amorphous Si₃N₄ with 4.3×10¹⁴ cm⁻² NH₂ and 4.3×10¹⁴ cm⁻² NH, hexanethiol adsorbed, 1.16 nm² supercell, gas pressure 10 Pa / transition-state theory on rev-vdW-DF2//r2SCAN+rVV10 (remark: not checked against measurements; one patch of a glass that a learned potential made; the slab has a lower form) / log10 θ_mol,eq (fractional, non-reactive) at 250 °C -6.7